Calculated properties

Q: What does DFT (r2SCAN) give for a (011) slab of Sc5Ir2Ga5 [Immm]?
A: The surface energy is 1.42 J/m2.

Task: estimate the DFT (r2SCAN) result for the (10-11) surface of HfRuGe [P-62m].
Answer: surface energy 2.16 J/m2